Task: estimate the r2SCAN result for rhombohedral La₃Pt₈Ge (#160).
Answer: La-5d N(EF) per eV per La atom 0.40, La-4f N(EF) per eV per La atom 0.053, Pt-5d N(EF) per eV per Pt atom 0.29, Ge-4s N(EF) per eV per Ge atom 0.016 and Ge-4p N(EF) per eV per Ge atom 0.44